DFT results

formula & space group & system & theory & remark & result \\
\hline
Al3Ga4N4As3 & Imm2 & - & MACE-MPA-0 (machine-learned potential) & doubtful: it relaxed to a cell whose proportions differ from the given one's by over 8%; without LO-TO splitting & top optical phonon 575 cm-1 \\
Ba$_2$SrZr$_2$HfO$_9$ & P$\bar{3}$m1 & - & HSE & - & energy of formation -3.49 eV/atom \\
Ag$_3$ZrSe$_4$ & Pc & - & PET-OMat-S (machine-learned potential) & - & bulk modulus 24 GPa \\
Tl2RuCl2Br4 & C2/m & under biaxial strain of -1.5% in the (010) plane & GGA-PBEsol & - & volume 26.6 Å³/atom \\
rhombohedral graphite (C) & R$\bar{3}$m & -0.75% uniaxial strain along [11-20] & vdW-DF2 & - & energy relative to the unstrained cell 1.625 meV/atom; uniaxial stress, positive in tension -7.285 GPa \\
Sc$_3$PtAu$_2$ & P4/mmm & - & GGA-PBEsol & - & volume 18.4 Å³/atom \\
W$_5$Mo & C2/m & +2.4% biaxial strain in the (100) plane & r²SCAN & - & volume 16.4 Å³/atom \\
CuNCO & P2$_1$/m & +1.5% biaxial strain in the (001) plane & rev-vdW-DF2 & doubtful & mean electron mass 1.92 m_e \\
BaAg$_4$Sn & F$\bar{4}$3m & - & GGA-PBEsol & - & longitudinal speed of sound in a polycrystal 3.485 km/s; transverse speed of sound in a polycrystal 1.724 km/s; elastic Debye temperature 206.4 K \\
TeAs$_2$ & P$\bar{3}$m1 & +1.5% uniaxial strain along [1-100] & SCAN+rVV10 & - & volume 24.2 Å³/atom \\
YCoNi$_3$Sn$_6$ & Cm & -2% biaxial strain in the (001) plane & BLYP & - & calculated band gap 0.00 eV \\
K$_2$HfHF$_5$ & Amm2 & at 8 GPa & MS1 & - & calculated band gap 5.97 eV \\
Cu$_7$Ag & P$\bar{6}$m2 & - & r²SCAN & - & volume 12.3 Å³/atom \\
Li2ZnBr2I2 & P1 & - & GLLB-SC & - & hole mass (harmonic mean over directions) 1.335 m_e \\
C$_3$H$_6$N$_8$ & P$\bar{1}$ & -1% biaxial strain in the (001) plane & HISS & - & calculated smallest direct gap 5.826 eV \\
Sr$_2$TiBiSe$_6$ & R$\bar{3}$ & - & r²SCAN & - & volume 28.3 Å³/atom \\
ordered AgGe$_{0.5}$Si$_{0.5}$Te$_2$ & Fmm2 & -1% uniaxial strain along [001] & PET-OMat-S (machine-learned potential) & - & volume 31.8 Å³/atom \\
SrCo$_3$V$_4$O$_{12}$ & Im$\bar{3}$ & - & r²SCAN & - & energy of formation -2.28 eV/atom \\
NaLi2Rh3S6 & R-3 & - & GGA-PBEsol & - & mean electron mass 0.38 m_e \\
LuFeNO & P4/mmm & spins up-up-down-down & LDA & - & density of states within about 0.4 eV of the Fermi level 0.620 states/eV per atom; largest spin moment on one atom 3.245 μB; energy relative to the parallel start -31.11 meV per Fe atom \\
SrCaMgH6 & P3m1 & - & GGA-PBEsol & - & hole mass (harmonic mean over directions) 0.411 m_e; shear modulus (Hill average) 41.23 GPa; Young's modulus (Hill average) 97.37 GPa; elastic constant C11 103.8 GPa; elastic constant C12 16.66 GPa \\
Mo$_2$Pt$_3$ & P3m1 & at 12 GPa & LDA (VWN) & - & density of states within about 0.2 eV of the Fermi level 0.819 states/eV per atom \\
HfMo$_2$S$_8$ & C2/m & - & HSE & - & density of states within about 0.4 eV of the Fermi level 0.070 states/eV per atom \\
In$_2$Al$_4$As$_3$P$_3$ & P3m1 & -0.75% biaxial strain in the (0001) plane & HSE & - & volume 23.1 Å³/atom \\